Calculated properties

MnP-type PdSi (Pnma), (100) surface, 5.6 Å film | r2SCAN | density of states N(E) averaged over approximately E_F ± 0.2 eV 0.429 states/eV per atom
orthorhombic TiTaGe2Si2 (F222) | vdW-DF | density of states N(E) averaged over approximately E_F ± 0.2 eV 0.277 states/eV per atom